First-principles data

formula	case	functional	remark	segregation-induced change in GB specific resistance [fΩ m²]	ASR (area-specific resistance) [fΩ m²]	mean probability of electron backscattering at the interface [%]	Landauer conductance per unit cross-sectional area [×10¹⁵ S/m²]
Zn solute at the (10$\bar{1}$3)[1$\bar{2}$10] STGB in hcp Ru	substituting for Ru, 1.5 solute atoms per nm²	r²SCAN + Landauer transport	this method missed its lab check on pure metals' clean boundaries; may not be converged	0.079	0.397	41.2	1.037
S impurity at the bcc Mo Σ5 (310)[001] symmetric tilt GB	interstitial, 3.19 solute atoms per nm²	PBEsol + Landauer transport	the same calculation in r2SCAN missed its lab check on pure metals' clean boundaries; the solute changed the boundary's structure; may not be converged	0.238	0.876	52.6	0.6004
Σ5 (310)[001] symmetric tilt GB in CsCl-type RuAl with Ni on Ru sites	1.18 solute atoms per nm²	r²SCAN + Landauer transport	this method missed its lab check on pure metals' clean boundaries; the solute hardly binds there; the solute's site lies off the boundary plane; may not be converged	0.19	2.58	77.1	0.2989
fcc Cu Σ13 (320)[001] symmetric tilt GB with Ti at the boundary	substituting for Cu, 1.45 solute atoms per nm²	LAK + Landauer transport	the same calculation in r2SCAN missed its lab check on pure metals' clean boundaries; may not be converged	0.224	0.344	28.6	0.8303
Σ5 (310)[001] symmetric tilt GB in CsCl-type NiAl with Co on Al sites	1.29 solute atoms per nm²	PBEsol + Landauer transport	the same calculation in r2SCAN missed its lab check on pure metals' clean boundaries; the functionals differ widely on the added resistance; what a magnetic solute adds depends strongly on the functional; may not be converged	0.094	0.650	39.6	0.6086